[HSE06] tetragonal Tl₂PtSiSe₄ [I4/mcm]: calculated E_gap = 0.7 eV
[r2SCAN+rVV10] LiSbS2 [Cmc21]: wavenumber of the lowest optical phonon at the Γ point = 48 1/cm, highest phonon frequency at Γ with the non-analytical term correction = 413 1/cm
[PBEsol] rhombohedral Li₂Cd₂In [R3m]: density = 6.17 g/cm³, DOS at EF = 0.23 per eV per atom
[PBEsol+DMFT at 600 K with a fixed double counting, paramagnetic] tetragonal Sc₂FeH₂ [I4/mmm], double counting: fixed, kelvin: 600: paramagnetic DMFT band gap = 0.0 eV, m*/m_DFT from DMFT = 2.2, γ per formula unit (DMFT) = 28.4 mJ/(mol K²), maximum single-axis long-lived local moment of the paramagnetic phase from DMFT = 1.4 Bohr magnetons, largest instantaneous local magnetic moment along one axis from DMFT = 2.13 Bohr magnetons